- GaBNP (space group Pmc2_1), -1.2% uniaxial strain along [100]: DFT-r2SCAN volume 11.7 Å³/atom
- AgCuZnTiSe4 (space group I-4): DFT-PBEsol volume 22.7 Å³/atom
- RbBeCl3 (space group Cmc2_1), +1.6% uniaxial strain along [001]: DFT-r2SCAN volume 27.2 Å³/atom
- In7As5Sb2 (space group I-4m2): DFT-r2SCAN volume 30.4 Å³/atom
- Fe3CuNi2Ge2 (space group Fmmm): DFT-HSE06 (remark: doubtful) volume 12.4 Å³/atom
- Na4BaAs2 (space group R-3m): DFT-PBEsol volume 26.5 Å³/atom
- nickel gallium sulfide (space group C2/m), -3% uniaxial strain along [010]: rVV10 volume 19.8 Å³/atom
- TaAg2In (space group P4mm): DFT-PBEsol volume 17.8 Å³/atom
- AgZn2AlS4 (space group I-42m): optB86b-vdW volume 20.4 Å³/atom
- In2AlGaSe4 (space group P1): DFT-r2SCAN volume 27.9 Å³/atom
- Pd10ZnAg (space group C2/m): DFT-PBEsol volume 14.6 Å³/atom
- Rb2Zn2OS2 (space group C2/m): DFT-r2SCAN volume 22.0 Å³/atom